| crystal | symmetry | functional | formation energy from the elements [eV atom⁻¹] |
|---|---|---|---|
| YHSe2 | P2_1/m, monoclinic | rVV10 | -1.15 |